Calculated properties

When the conversion of adsorbed HCOOH to adsorbed HCOO plus adsorbed hydrogen on Ru(101̄5) covered beforehand by 2.2 TMM per nm² (1.35 nm² cell, tmm: trimethylenemethane) is calculated with RPBE//rev-vdW-DF2 (remark: the layer has a lower arrangement that the search missed; the barrier may be too high, as the path starts above the reactants' lowest state; counts from the reactant's rearranged layer; the top may be too high, as its layer is in a higher form than the reactant's; the search may have missed a lower arrangement of the layer), the transition-state destabilisation relative to the clean surface, both energies referenced to the gas (positive = less stable) is 0.19 eV.
When the reaction Rh(CH2CHCHCH2)(Cp)* + O* → Rh(cyclo[CCHCHCHCH])(CH2CHCHCH2)* + OH* on Rh(111) precovered with 10.2 O per nm² (1.57 nm² surface supercell) is calculated with optB88-vdW//rev-vdW-DF2 (remark: the same calculation in rev-vdW-DF2 missed its lab check on clean surfaces' barriers; the barrier may be too high, as the path starts above the reactants' lowest state; the clean surface's cell may differ in width; it binds differently on the clean surface), the transition-state destabilisation relative to the clean surface, both energies referenced to the gas (positive = less stable) is 2.36 eV.